monoclinic Ge2SiAs3 (C2/m, No. 12) by r²SCAN+rVV10 -> shear modulus 24.0 GPa, Young modulus 58.1 GPa, Poisson ratio (ν) 0.21, mass per unit volume 4.71 g cm⁻³, bulk modulus B 22.6 GPa, universal anisotropic index 4.3
hexagonal magnesium chromium oxide Mg2Cr3O8 (P6_3mc, No. 186) by r²SCAN+U shifted to the HSE06 gap -> refractive index perpendicular to the c axis at 589 nm 3.01, refractive index at 589 nm for light polarized along c 2.31
cubic W-Cr compound WCr (Pm-3m, No. 221) by DFT-r2SCAN -> plasma frequency 5.06 eV, rms electron group velocity at E_F 5.28 ×10⁵ m/s, product of electrical resistivity ρ and carrier mean free path λ 11.0 ×10⁻¹⁶ Ω m², transport spin polarisation -17 %
tetragonal Pd-Au-Zn compound Pd4Au3Zn (I4/mmm, No. 139) by DFT-r2SCAN -> K_0 154 GPa